DFT results

With PBEsol, we obtain for PbLu2O4 (space group Cmcm, #63) an E_f of -2.80 eV/atom.

With HSE06, we obtain for Ba2CdTe2F2 (space group P-4m2, #115) an E_f of -2.49 eV/atom.